Calculated properties

Y2Mn2O5 [C2/m]; r2SCAN+U; mean atomic volume 14.5 Å3/atom
KNbSe2 [P6_3/mmc]; r2SCAN+rVV10; bulk modulus 66 GPa
Ni3HfO5 [P21/c]; r2SCAN+U; calculated energy band gap 3.43 eV
CuCo3O4 [C2]; r2SCAN+U; density 6.51 g/cc
Nb7WMn4Ge2 [Pmm2]; r2SCAN; shear modulus of elasticity 109 GPa; Young's modulus E 267 GPa
Mg4(BN2)(CN2)2F [P2_1/m]; r2SCAN+rVV10; calculated energy band gap 3.00 eV
CTeO5 [C2/m]; r2SCAN+rVV10; mean atomic volume 12.5 Å3/atom
VIrSi [Pnma]; r2SCAN+rVV10; ΔH_f -0.79 eV/atom
CaSeO4 [Ima2]; DD-r2SCANH with spin-orbit coupling; calculated energy band gap 6.15 eV
Mg3Sc2Si3O12 [Ia-3d]; r2SCAN; magnetic moment 0.00 μB per atom
BiNi3O6 [Pnma]; r2SCAN+U+rVV10; calculated energy band gap 0.00 eV
Zn4O2NF [I-4]; r2SCAN; shear modulus of elasticity 35 GPa; Young's modulus E 97 GPa
Mg3NTe2 [I4/mmm]; r2SCAN+rVV10; mean atomic volume 20.8 Å3/atom
AlPO4 [P-4m2]; DD-r2SCANH; calculated energy band gap 9.57 eV; vs measured: AlPO4 (phase not stated): optical gap = 8.1 eV
TaNb2Te5 [C2/m]; rev-vdW-DF2; magnetic moment 0.00 μB per atom
CuO [P3_121]; r2SCAN+U; density 6.81 g/cc; vs measured: CuO (tenorite, C2/c): density = 6.4 g/cm³